Calculated properties

1. Ag5Cu4(010) surface (space group Fmm2), 11.8 Å film: HSE06 hybrid DFT DOS within ~0.2 eV of E_F 0.261 states/eV per atom
2. Au4Si(110) surface (space group I-42m), 15.9 Å film: HSEsol (remark: doubtful: it includes the strain energy of another functional's geometry) specific surface energy 1.1 J m⁻²